Calculations on the Ta_Ga defect in Ga₇AlAs₈ (No. 216) (an ordered alloy, on the 4a site with 4 As neighbours at a mean 2.46 Å) with DD-RSH-CAM yield a zero-phonon line for electron capture in charge state +1 of 1.07 eV, a relaxation energy for electron capture in charge state +1 of 0.09 eV, an emission maximum assuming radiative electron capture by a center of charge +1 of 0.98 eV and a 300 K emission peak width (FWHM) for capture of a CBM electron by the +1 charge state of 0.16 eV.

Calculations on Pb on Hf's site in HfZrO4 (P21) (an ordered alloy) with r2SCAN with HSE06 band edges yield a ZPL position for hole capture by a center of charge -2 of 2.86 eV, an E_rel (h⁺ capture at q = -2) of 0.81 eV, an average phonon energy for hole capture in charge state -2 of 63 meV, a Huang–Rhys factor (lower bound) for hole capture in the -2 charge state of 12.9, a classical barrier for nonradiative hole capture in charge state -2 of 1.31 eV and a PL band width W(300 K) for hole capture by the -2 state of 0.58 eV.